Relaxed structures from a DFT study of interstitial Zr at the perfect screw dislocation in Si (Fd-3m)

They can include metastable forms and reference structures, such as a clean host or a free molecule. Learned potentials proposed many of the starting structures, and made any amorphous part.

The defect in the dipole's cell (Si576Zr, charge +1, net moment 1 μB), relaxed in r2SCAN:
577
Lattice="20.3435 -18.8596 1.9249 19.8426 18.8596 -1.9245 0 0 15.3992" pbc="T T T"
Si 28.888 9.814 -0.951
Si 13.283 8.969 -0.695
Si 26.657 9.065 -0.737
Si 13.277 6.612 -0.628
Si 15.503 9.771 -0.554
Si 24.412 13.012 -0.574
Si 17.759 5.874 -0.461
Si 24.432 5.92 -0.528
Si 19.972 9.039 -0.493
Si 22.192 9.846 -0.533
Si 15.505 12.128 -0.524
Si 22.19 12.204 -0.484
Si 19.976 6.683 -0.448
Si 17.723 12.932 -0.445
Si 17.786 3.52 -0.319
Si 17.707 15.287 -0.314
Si 19.917 16.104 -0.291
Si 13.568 -0.454 0.049
Si 26.696 -0.362 0.044
Si 15.732 0.362 -0.029
Si 39.066 0.385 0.007
Si 19.856 18.455 -0.045
Si 5.6 0.443 0.081
Si 24.65 -3.501 0.399
Si 13.503 -2.813 0.361
Si 5.489 2.787 0.358
Si 34.54 3.491 0.399
Si 26.872 -2.691 0.543
Si 28.801 0.519 0.513
Si 11.318 -3.703 0.646
Si 32.328 2.673 0.558
Si 7.72 3.511 0.608
Si 11.306 -6.022 0.721
Si 7.712 5.886 0.702
Si 29.149 -6.656 0.834
Si 30.002 6.7 0.883
Si 30.014 9.052 0.939
Si 9.054 -6.686 1.046
Si 9.926 6.655 1.047
Si 9.926 9.02 0.965
Si 31.359 -5.87 1.167
Si 31.348 -3.484 1.234
Si 27.751 6.018 1.177
Si 12.159 9.77 1.181
Si 25.542 9.851 1.234
Si 12.202 2.677 1.349
Si 27.667 3.702 1.319
Si 14.408 5.842 1.342
Si 25.545 12.216 1.298
Si 6.765 -2.663 1.38
Si 16.63 6.642 1.438
Si 23.316 6.709 1.406
Si 16.627 8.998 1.385
Si 23.315 9.066 1.374
Si 18.846 9.804 1.431
Si 14.382 12.912 1.387
Si 4.546 -3.485 1.5
Si 33.587 -2.786 1.522
Si 14.422 3.484 1.491
Si 21.097 5.903 1.483
Si 18.841 12.159 1.472
Si 21.058 12.967 1.464
Si 10.286 -0.55 1.604
Si 18.905 2.733 1.64
Si 25.507 2.782 1.56
Si 21.113 3.547 1.619
Si 21.034 15.321 1.604
Si 23.324 -0.386 1.927
Si 33.541 -0.443 1.854
Si 2.202 0.417 1.906
Si 12.405 0.353 1.884
Si 18.983 0.383 1.902
Si 25.489 0.424 1.862
Si 35.747 0.364 1.933
Si 16.777 -0.433 1.954
Si 6.679 -0.339 2.028
Si 19.165 -16.123 2.182
Si 21.375 -15.304 2.202
Si 21.275 -3.542 2.21
Si 16.83 -2.785 2.186
Si 21.351 -12.95 2.333
Si 19.089 -6.699 2.339
Si 21.307 -5.895 2.349
Si 14.618 -3.589 2.291
Si 23.485 -2.727 2.256
Si 35.672 2.708 2.269
Si 4.365 3.575 2.284
Si 16.892 -12.212 2.377
Si 23.569 -12.146 2.408
Si 16.88 -9.856 2.427
Si 23.567 -9.789 2.44
Si 19.101 -9.054 2.382
Si 14.632 -5.943 2.422
Si 14.671 -13.012 2.476
Si 25.791 -6.625 2.513
Si 10.155 -2.774 2.513
Si 12.412 -9.087 2.63
Si 25.787 -8.981 2.577
Si 12.416 -6.739 2.634
Si 28.041 -3.488 2.583
Si 31.153 3.499 2.583
Si 28.027 -5.858 2.7
Si 8.815 2.868 2.654
Si 31.153 5.861 2.715
Si 8.712 0.562 2.932
Si 28.886 9.844 2.915
Si 7.934 -5.866 3.038
Si 28.744 0.581 2.966
Si 11.059 5.849 3.04
Si 32.507 -6.735 3.09
Si 28.898 2.891 3.114
Si 26.653 9.093 3.144
Si 7.947 -3.497 3.156
Si 30.252 -2.759 3.2
Si 11.062 3.482 3.182
Si 13.283 6.631 3.224
Si 26.64 6.741 3.156
Si 13.279 8.992 3.152
Si 24.424 5.941 3.334
Si 15.506 9.774 3.293
Si 22.189 9.839 3.313
Si 15.504 12.128 3.318
Si 24.409 12.999 3.264
Si 34.716 -3.592 3.434
Si 17.753 5.868 3.387
Si 19.972 6.677 3.398
Si 19.969 9.033 3.355
Si 22.188 12.196 3.363
Si 17.721 12.935 3.404
Si 36.93 -2.787 3.549
Si 3.399 -2.718 3.482
Si 15.558 2.698 3.475
Si 17.773 3.512 3.527
Si 24.415 3.588 3.477
Si 17.702 15.29 3.534
Si 22.215 2.768 3.572
Si 19.912 16.105 3.562
Si 3.246 -0.378 3.82
Si 36.907 -0.434 3.798
Si 26.716 -0.342 3.77
Si 15.604 0.356 3.83
Si 22.268 0.418 3.832
Si 39.105 0.384 3.843
Si 19.851 18.454 3.834
Si 13.38 -0.459 3.932
Si 20.085 -0.405 3.859
Si 5.41 0.436 3.899
Si 32.507 0.365 3.866
Si 22.499 -16.094 4.1
Si 18.043 -15.34 4.141
Si 17.947 -3.571 4.127
Si 20.157 -2.756 4.104
Si 24.628 -3.492 4.244
Si 13.491 -2.803 4.21
Si 30.393 -0.551 4.152
Si 5.476 2.794 4.209
Si 18.015 -12.985 4.28
Si 24.689 -12.931 4.335
Si 20.233 -12.178 4.269
Si 20.223 -9.821 4.31
Si 15.755 -6.725 4.335
Si 22.435 -6.66 4.299
Si 17.973 -5.925 4.258
Si 34.528 3.493 4.252
Si 13.542 -12.235 4.445
Si 15.76 -9.081 4.368
Si 22.445 -9.018 4.351
Si 24.657 -5.853 4.394
Si 26.845 -2.673 4.363
Si 32.307 2.686 4.403
Si 26.911 -12.15 4.505
Si 13.54 -9.883 4.507
Si 26.911 -9.795 4.517
Si 11.259 -3.524 4.461
Si 7.66 3.684 4.494
Si 11.266 -5.897 4.559
Si 7.67 6.002 4.568
Si 29.147 -6.687 4.686
Si 30.015 6.666 4.702
Si 29.14 -9.046 4.761
Si 9.93 9.019 4.816
Si 30.02 9.027 4.774
Si 9.048 -6.656 4.911
Si 9.922 6.663 4.893
Si 31.4 -6.022 5.005
Si 27.785 5.933 5.032
Si 31.413 -3.701 5.064
Si 27.769 3.577 5.109
Si 12.163 9.758 5.055
Si 25.523 9.883 5.091
Si 6.775 -2.697 5.201
Si 12.213 2.649 5.229
Si 14.406 5.834 5.192
Si 16.626 8.997 5.236
Si 23.306 9.074 5.228
Si 25.529 12.234 5.157
Si 14.389 12.894 5.239
Si 4.554 -3.503 5.338
Si 14.431 3.471 5.348
Si 21.088 5.91 5.336
Si 16.63 6.639 5.29
Si 23.303 6.719 5.262
Si 18.848 9.803 5.281
Si 18.845 12.16 5.32
Si 21.065 12.97 5.313
Si 33.6 -2.819 5.365
Si 25.557 2.796 5.388
Si 21.044 15.326 5.45
Si 8.693 0.532 5.453
Si 18.892 2.736 5.489
Si 21.097 3.556 5.471
Si 33.672 -0.462 5.686
Si 6.574 -0.373 5.733
Si 18.96 0.385 5.734
Si 25.619 0.449 5.676
Si 16.773 -0.435 5.761
Si 23.414 -0.374 5.769
Si 2.21 0.413 5.809
Si 35.837 0.357 5.769
Si 12.302 0.324 5.879
Si 19.176 -16.125 6.025
Si 21.385 -15.313 6.048
Si 16.823 -2.785 6.029
Si 14.614 -3.593 6.137
Si 21.28 -3.533 6.063
Si 23.492 -2.717 6.112
Si 35.688 2.698 6.1
Si 4.363 3.573 6.14
Si 21.358 -12.958 6.182
Si 16.888 -12.209 6.229
Si 19.101 -9.05 6.235
Si 19.091 -6.695 6.193
Si 21.31 -5.889 6.201
Si 14.667 -13.011 6.33
Si 23.576 -12.155 6.258
Si 16.88 -9.853 6.279
Si 23.565 -9.8 6.289
Si 14.632 -5.947 6.264
Si 12.408 -9.084 6.45
Si 25.792 -9.02 6.42
Si 12.409 -6.728 6.436
Si 25.782 -6.658 6.355
Si 28 -3.514 6.394
Si 8.822 2.755 6.362
Si 31.13 3.491 6.438
Si 28.008 -5.879 6.539
Si 10.165 -2.882 6.508
Si 30.369 -0.591 6.642
Si 31.141 5.858 6.562
Si 10.268 -0.576 6.784
Si 28.891 9.816 6.755
Si 7.917 -5.858 6.903
Si 30.247 -2.899 6.904
Si 11.041 5.846 6.885
Si 32.514 -6.754 6.978
Si 7.917 -3.493 7.039
Si 28.895 2.815 7.013
Si 11.029 3.478 7.006
Si 26.637 6.753 6.96
Si 13.283 8.966 7.008
Si 26.65 9.095 6.972
Si 13.278 6.611 7.074
Si 15.504 9.768 7.146
Si 24.411 13.01 7.13
Si 17.759 5.876 7.242
Si 24.427 5.94 7.174
Si 19.97 9.04 7.21
Si 22.191 9.847 7.17
Si 15.506 12.125 7.175
Si 22.188 12.205 7.219
Si 34.724 -3.616 7.276
Si 3.418 -2.722 7.325
Si 15.577 2.706 7.337
Si 24.426 3.587 7.301
Si 19.977 6.684 7.256
Si 17.724 12.93 7.254
Si 36.929 -2.794 7.404
Si 22.22 2.769 7.408
Si 17.786 3.522 7.387
Si 17.707 15.284 7.383
Si 19.917 16.102 7.408
Si 32.399 0.3 7.554
Si 22.265 0.417 7.648
Si 3.38 -0.378 7.683
Si 20.065 -0.404 7.694
Si 26.623 -0.378 7.686
Si 36.889 -0.445 7.674
Si 15.734 0.364 7.676
Si 39.075 0.382 7.707
Si 19.856 18.453 7.657
Si 13.57 -0.452 7.752
Si 5.602 0.441 7.783
Si 28.729 0.59 7.82
Si 22.497 -16.093 7.961
Si 18.053 -15.339 7.982
Si 17.94 -3.565 7.976
Si 20.15 -2.754 7.953
Si 18.018 -12.986 8.125
Si 20.235 -12.179 8.114
Si 22.434 -6.665 8.148
Si 17.966 -5.921 8.108
Si 24.632 -3.508 8.09
Si 13.505 -2.811 8.063
Si 5.489 2.785 8.059
Si 34.538 3.468 8.077
Si 24.691 -12.932 8.195
Si 20.224 -9.824 8.157
Si 15.754 -9.08 8.218
Si 22.444 -9.022 8.198
Si 15.746 -6.724 8.186
Si 24.657 -5.867 8.239
Si 26.852 -2.702 8.218
Si 32.328 2.62 8.191
Si 13.53 -12.225 8.292
Si 11.32 -3.7 8.347
Si 7.72 3.509 8.309
Si 26.905 -12.134 8.404
Si 13.526 -9.862 8.353
Si 26.906 -9.785 8.394
Si 11.308 -6.019 8.423
Si 7.711 5.884 8.403
Si 29.142 -6.688 8.529
Si 29.143 -9.048 8.613
Si 30.023 6.661 8.56
Si 30.025 9.025 8.632
Si 9.926 6.652 8.75
Si 9.925 9.016 8.669
Si 9.056 -6.684 8.751
Si 31.37 -5.957 8.855
Si 31.377 -3.602 8.899
Si 27.683 3.725 8.863
Si 27.758 6.039 8.869
Si 12.16 9.762 8.892
Si 25.542 9.853 8.949
Si 14.407 5.845 9.046
Si 25.545 12.217 9.007
Si 6.764 -2.663 9.082
Si 12.201 2.678 9.051
Si 16.629 6.645 9.141
Si 23.317 6.712 9.114
Si 16.624 9.001 9.089
Si 23.315 9.068 9.079
Si 18.845 9.806 9.134
Si 14.384 12.905 9.09
Si 4.546 -3.487 9.203
Si 33.597 -2.854 9.199
Si 25.53 2.797 9.23
Si 14.421 3.487 9.195
Si 21.1 5.905 9.188
Si 18.839 12.161 9.175
Si 21.056 12.968 9.167
Si 10.286 -0.549 9.305
Si 18.913 2.735 9.346
Si 21.125 3.549 9.327
Si 21.032 15.321 9.306
Si 33.514 -0.52 9.451
Si 25.494 0.444 9.537
Si 23.33 -0.381 9.623
Si 35.721 0.34 9.604
Si 2.202 0.415 9.608
Si 12.404 0.354 9.585
Si 18.984 0.385 9.615
Si 16.778 -0.432 9.661
Si 6.68 -0.338 9.73
Si 19.171 -16.126 9.873
Si 21.379 -15.307 9.9
Si 21.277 -3.54 9.91
Si 16.831 -2.785 9.889
Si 35.682 2.688 9.938
Si 21.349 -12.953 10.033
Si 19.089 -6.701 10.04
Si 21.307 -5.894 10.049
Si 14.619 -3.59 9.993
Si 23.488 -2.724 9.955
Si 4.365 3.575 9.985
Si 16.885 -12.221 10.074
Si 23.567 -12.151 10.108
Si 16.876 -9.863 10.125
Si 23.563 -9.794 10.14
Si 19.099 -9.058 10.082
Si 14.632 -5.945 10.123
Si 14.662 -13.029 10.163
Si 25.782 -6.64 10.21
Si 10.155 -2.772 10.214
Si 31.177 3.45 10.216
Si 12.415 -9.091 10.327
Si 25.782 -8.992 10.276
Si 12.417 -6.742 10.334
Si 28.004 -3.53 10.253
Si 28.77 0.474 10.252
Si 28.019 -5.89 10.393
Si 8.814 2.868 10.356
Si 31.159 5.826 10.415
Si 8.713 0.563 10.634
Si 28.882 2.851 10.622
Si 28.892 9.831 10.606
Si 7.934 -5.865 10.74
Si 11.058 5.851 10.743
Si 32.509 -6.746 10.808
Si 30.247 -2.927 10.825
Si 7.947 -3.496 10.858
Si 11.06 3.484 10.884
Si 13.282 6.636 10.93
Si 26.657 6.712 10.865
Si 13.277 8.998 10.865
Si 26.664 9.073 10.852
Si 24.435 5.932 11.036
Si 15.504 9.779 10.998
Si 22.189 9.839 11.017
Si 15.5 12.135 11.029
Si 24.408 13.001 10.969
Si 34.72 -3.6 11.138
Si 17.753 5.868 11.089
Si 19.972 6.678 11.101
Si 19.968 9.034 11.057
Si 22.187 12.196 11.065
Si 17.718 12.939 11.107
Si 36.931 -2.791 11.247
Si 3.397 -2.718 11.184
Si 15.56 2.697 11.176
Si 17.775 3.512 11.229
Si 24.459 3.579 11.176
Si 17.697 15.294 11.239
Si 22.247 2.765 11.274
Si 19.908 16.107 11.263
Si 26.8 -0.354 11.38
Si 30.377 -0.705 11.455
Si 3.245 -0.378 11.523
Si 36.88 -0.44 11.49
Si 32.561 0.275 11.488
Si 15.602 0.355 11.533
Si 22.301 0.415 11.544
Si 39.087 0.381 11.538
Si 19.839 18.457 11.531
Si 13.378 -0.46 11.633
Si 20.107 -0.404 11.566
Si 5.41 0.438 11.6
Si 22.5 -16.095 11.801
Si 18.05 -15.348 11.831
Si 17.952 -3.571 11.828
Si 20.164 -2.756 11.807
Si 24.644 -3.484 11.938
Si 13.49 -2.804 11.911
Si 5.476 2.796 11.911
Si 34.599 3.492 11.938
Si 18.009 -12.991 11.977
Si 24.69 -12.93 12.036
Si 20.23 -12.18 11.968
Si 20.223 -9.822 12.009
Si 15.755 -6.73 12.035
Si 22.441 -6.656 11.999
Si 17.973 -5.927 11.959
Si 32.436 2.594 11.992
Si 13.541 -12.251 12.136
Si 15.757 -9.088 12.067
Si 22.446 -9.016 12.051
Si 24.666 -5.847 12.092
Si 26.872 -2.673 12.054
Si 26.912 -12.148 12.207
Si 13.537 -9.894 12.205
Si 26.912 -9.793 12.219
Si 11.258 -3.526 12.161
Si 7.659 3.687 12.195
Si 11.266 -5.901 12.258
Si 7.671 6.006 12.269
Si 29.147 -6.682 12.392
Si 30.025 6.651 12.393
Si 29.141 -9.041 12.465
Si 9.93 9.029 12.521
Si 30.018 9.016 12.467
Si 9.05 -6.666 12.606
Zr 30.048 1.588 12.598
Si 9.922 6.67 12.595
Si 31.395 -6.004 12.716
Si 27.821 5.861 12.729
Si 31.412 -3.674 12.785
Si 12.157 9.783 12.764
Si 25.529 9.872 12.791
Si 6.774 -2.695 12.901
Si 12.212 2.648 12.928
Si 27.81 3.476 12.862
Si 14.406 5.832 12.893
Si 16.626 8.999 12.937
Si 23.311 9.067 12.927
Si 25.531 12.227 12.857
Si 14.383 12.913 12.949
Si 4.553 -3.502 13.04
Si 14.43 3.469 13.046
Si 21.091 5.905 13.034
Si 16.628 6.64 12.99
Si 23.308 6.71 12.962
Si 18.847 9.805 12.981
Si 18.844 12.162 13.021
Si 21.063 12.972 13.013
Si 33.607 -2.819 13.071
Si 25.578 2.765 13.108
Si 21.042 15.328 13.15
Si 8.692 0.532 13.153
Si 18.901 2.733 13.186
Si 21.111 3.551 13.167
Si 33.637 -0.468 13.421
Si 6.574 -0.371 13.433
Si 18.968 0.382 13.433
Si 25.737 0.426 13.366
Si 16.778 -0.437 13.459
Si 23.49 -0.377 13.465
Si 35.814 0.344 13.469
Si 2.201 0.416 13.506
Si 12.299 0.323 13.578
Si 19.172 -16.128 13.724
Si 21.383 -15.313 13.747
Si 16.824 -2.787 13.727
Si 14.614 -3.596 13.836
Si 21.294 -3.531 13.763
Si 23.514 -2.718 13.814
Si 35.685 2.686 13.824
Si 4.362 3.577 13.84
Si 21.358 -12.957 13.881
Si 16.886 -12.216 13.929
Si 19.1 -9.052 13.935
Si 19.094 -6.695 13.893
Si 21.315 -5.887 13.901
Si 14.656 -13.011 14.033
Si 23.577 -12.15 13.958
Si 16.877 -9.857 13.978
Si 23.571 -9.792 13.989
Si 14.631 -5.951 13.962
Si 12.407 -9.092 14.148
Si 25.798 -9.005 14.12
Si 12.407 -6.734 14.135
Si 25.796 -6.639 14.057
Si 28.024 -3.467 14.1
Si 8.823 2.755 14.061
Si 28.022 -5.842 14.242
Si 10.164 -2.883 14.206
Si 31.061 3.569 14.273
Si 31.117 5.911 14.295
Si 10.266 -0.578 14.483
Si 30.397 -0.414 14.542
Si 7.917 -5.861 14.597
Si 30.259 -2.761 14.59
Si 11.041 5.847 14.584
Si 32.502 -6.72 14.699
Si 7.917 -3.496 14.735
Si 11.029 3.479 14.705
Si 26.649 6.71 14.652
Si 28.89 2.753 14.923
Si 34.715 -3.592 15.002
Si 3.416 -2.718 15.025
Si 15.577 2.703 15.032
Si 24.431 3.566 15.011
Si 36.925 -2.786 15.111
Si 22.223 2.761 15.108
Si 22.294 0.409 15.335
Si 32.45 0.355 15.347
Si 3.376 -0.375 15.38
Si 20.084 -0.406 15.384
Si 36.878 -0.437 15.383
Si 20.155 -2.756 15.649
Si 22.494 -16.09 15.662
Si 18.05 -15.342 15.684
Si 17.942 -3.566 15.673
Si 18.016 -12.987 15.827
Si 20.235 -12.179 15.813
Si 22.44 -6.661 15.848
Si 17.966 -5.922 15.807
Si 24.693 -12.927 15.895
Si 20.225 -9.823 15.857
Si 15.753 -9.082 15.919
Si 22.447 -9.018 15.898
Si 15.746 -6.724 15.885
Si 24.664 -5.859 15.941
Si 13.526 -12.227 16.005
Si 26.908 -12.124 16.104
Si 13.523 -9.862 16.055
Si 26.912 -9.772 16.095
Si 29.146 -9.024 16.314
